| Compound | Symmetry | Method | Remark | Result |
|---|---|---|---|---|
| Ir4PtNi2Al | R-3m | PET-OMat-S (machine-learned potential) | - | C11 392.1 GPa; C12 219.7 GPa; C13 150.2 GPa; C33 404.1 GPa; C44 51.87 GPa |
| Pt6HgSn | R-3m | SevenNet-l3i5 (machine-learned potential) | - | C11 228.4 GPa; C12 164.3 GPa; C13 125.0 GPa; C33 277.0 GPa; C44 11.18 GPa |
| PtNiGe | P6_3/mmc | PET-OMat-S (machine-learned potential) | - | C11 167.8 GPa; C12 299.2 GPa; C13 112.8 GPa; C33 208.9 GPa; C44 17.42 GPa |
| Ti (titanium) | Im-3m | DFT (LDA) | doubtful: the cell is unstable against strain in DFT | C11 114.5 GPa; C12 130.2 GPa; C44 38.43 GPa |